First-principles data

Ag4BiSb (space group F-43m), neutral Bi-on-Sb antisite (Bi_Sb), relative to the pure elements, supercell of 48 atoms; PBEsol (remark: doubtful); formation enthalpy: -0.3 eV
SrBiO3 (space group R3), neutral Sr vacancy (V_Sr) (site 1 of 2), relative to the pure elements, supercell of 30 atoms; PBEsol; formation enthalpy: 7.2 eV
Mg14AlSn (space group P312), neutral Mg vacancy (next to 1 Al, 10 Mg and 1 Sn), 48-atom cell, from the pure elements; PET-OMat-S (machine-learned potential); formation enthalpy: 0.7 eV
Mg5In2Ga (space group C2/m), neutral Mg self-interstitial (Mg_i), relative to the pure elements, supercell of 32 atoms; HSE06 (remark: doubtful: it includes the strain energy of another functional's geometry); formation enthalpy: 1.1 eV
Ti3Ru8Al5 (space group I4mm), neutral Ru vacancy (site 1 of 4), 32-atom cell, from the pure elements; r2SCAN; formation enthalpy: 2.0 eV
SnSi2As4 (space group P-42m), neutral Si interstitial, 28-atom cell, from the pure elements; HSE06 (remark: doubtful: it includes the strain energy of another functional's geometry); formation enthalpy: 2.2 eV
Nb2Rh3Zn (space group P4/mmm), neutral Zn vacancy (V_Zn), relative to the pure elements, supercell of 24 atoms; PET-OMAD-S (machine-learned potential); formation enthalpy: 2.2 eV
RhNi3Ge4 (space group Pm), neutral Ge vacancy (V_Ge) (site 1 of 4), relative to the pure elements, supercell of 32 atoms; r2SCAN+rVV10; formation enthalpy: 2.5 eV
Fe2Pt (space group Fd-3m), neutral Fe-on-Pt antisite (Fe_Pt), Pt-rich environment, 24 atoms per supercell; PBEsol; formation enthalpy: 0.8 eV
SnGe5 (space group P3m1), neutral Ge-on-Sn antisite (Ge_Sn) (site 1 of 2), Sn-rich environment, 48 atoms per supercell; SCAN+rVV10 (remark: doubtful: it includes the strain energy of another functional's geometry); formation enthalpy: -0.2 eV
CaSO4 (space group I4_1/a), neutral S vacancy (V_S), relative to the pure elements, supercell of 24 atoms; r2SCAN+D3(BJ); formation enthalpy: 10.0 eV
Ge4SiC (space group I-4m2), neutral Si self-interstitial (Si_i), relative to the pure elements, supercell of 30 atoms; PET-OMAD-S (machine-learned potential); formation enthalpy: 0.4 eV
Na4AgI5 (space group R-3m), neutral I vacancy (V_I) (site 2 of 3), relative to the pure elements, supercell of 30 atoms; LDA (remark: doubtful: it includes the strain energy of another functional's geometry); formation enthalpy: 4.0 eV
Sc4AgZn2Al (space group R-3m), neutral Al vacancy (V_Al), relative to the pure elements, supercell of 32 atoms; PBEsol; formation enthalpy: 2.0 eV
GaAl6BN8 (space group F-43m), neutral B-on-N antisite (B_N) (next to 1 B), relative to the pure elements, supercell of 32 atoms; MACE-MPA-0 (machine-learned potential); formation enthalpy: 5.0 eV
Hf7TaC6N2 (space group Cm), neutral Hf vacancy (V_Hf) (site 7 of 7), relative to the pure elements, supercell of 48 atoms; r2SCAN-L (remark: doubtful: it includes the strain energy of another functional's geometry); formation enthalpy: 6.7 eV
GaAl7P4As4 (space group P1), neutral Al vacancy (V_Al) (site 6 of 7), relative to the pure elements, supercell of 32 atoms; HSE06 (remark: doubtful: it includes the strain energy of another functional's geometry); formation enthalpy: 4.9 eV
Ca2CrTaO6 (space group C2/m), neutral Cr vacancy (V_Cr), relative to the pure elements, supercell of 40 atoms; PBEsol (remark: not the ground state); formation enthalpy: 5.9 eV
Ti2GaC (space group R-3m), neutral Ti-on-Ga antisite, 28-atom cell, from the pure elements; PBEsol; formation enthalpy: 1.6 eV
Zr5Ti3N4 (space group Pmm2), neutral interstitial O atom (O_i), relative to the pure elements, supercell of 36 atoms; r2SCAN; formation enthalpy: -5.0 eV
RhPtGa4 (space group P4/mmm), neutral Pt-on-Rh antisite (Pt_Rh), relative to the pure elements, supercell of 48 atoms; r2SCAN; formation enthalpy: -0.5 eV
Zr8CO3 (space group C2/m), neutral Zr vacancy (V_Zr) (site 3 of 3), relative to the pure elements, supercell of 36 atoms; PBEsol; formation enthalpy: 3.6 eV
Ti2IrPtCu2Al2 (space group P-4m2), neutral Cu vacancy (V_Cu) (site 1 of 2), relative to the pure elements, supercell of 32 atoms; SOGGA11 (remark: doubtful: it includes the strain energy of another functional's geometry); formation enthalpy: -0.5 eV
YMnCrSi2 (space group I-4m2), neutral C interstitial, 25-atom cell, from the pure elements; r2SCAN; formation enthalpy: 1.3 eV
HAlSO5 (space group C2/c), neutral H self-interstitial (H_i), relative to the pure elements, supercell of 32 atoms; BLYP (remark: doubtful: it includes the strain energy of another functional's geometry); formation enthalpy: 4.5 eV
ZrSnS2Te2 (space group P-3m1), neutral Te-on-Sn antisite (Te_Sn), relative to the pure elements, supercell of 24 atoms; MACE-MPA-0 (machine-learned potential) (remark: doubtful: it includes the strain energy of another functional's geometry); formation enthalpy: 0.4 eV
Ti4N (space group Pm-3m), neutral N vacancy (V_N), N-rich environment, 35 atoms per supercell; MACE-MPA-0 (machine-learned potential); formation enthalpy: 4.1 eV
Mg3RhAl3Si2 (space group P31m), neutral Rh-on-Si antisite (Rh_Si), relative to the pure elements, supercell of 54 atoms; r2SCAN (remark: doubtful); formation enthalpy: -1.0 eV
Hf2Zr2NbS10 (space group P-3m1), neutral Nb self-interstitial (Nb_i), relative to the pure elements, supercell of 45 atoms; LDA (remark: doubtful: it includes the strain energy of another functional's geometry); formation enthalpy: -0.6 eV
Co3CuAl2 (space group P4mm), neutral Cu vacancy, 24-atom cell, from the pure elements; PBEsol; formation enthalpy: 1.2 eV
HgZn4S3Se2 (space group Imm2), neutral Se-on-S antisite (Se_S) (site 3 of 3), relative to the pure elements, supercell of 30 atoms; HSE06 (remark: doubtful: it includes the strain energy of another functional's geometry); formation enthalpy: 0.1 eV
Ca2Cr3O8 (space group C2/m), neutral O vacancy (V_O) (site 2 of 3), relative to the pure elements, supercell of 26 atoms; r2SCAN+rVV10 (remark: doubtful: it includes the strain energy of another functional's geometry); formation enthalpy: 3.3 eV